Computed values

formula; space group; theory; remark; net magnetic moment μ [Bohr magnetons per atom]
stillwellite-type LBGO; P31; DFT (r2SCAN); -; 0.00
CuGaGeS4; I-4; DFT (r2SCAN); -; 0.00
Ho2Rh6B; Fm-3m; DFT (r2SCAN); 4f moments left out; 0.00
Na2Er(CO3)(PO4); P21/m; PBE0; 4f moments left out; 0.00
CdBeS2; Pna21; r2SCANh; -; 0.00
MgIn2S4; Fd-3m; DFT (r2SCAN); -; 0.00
P2-sodium cobalt oxide; -; r2SCANh; -; 0.00
ordered SnSe0.5S0.5; P21/m; r2SCAN+rVV10; -; 0.00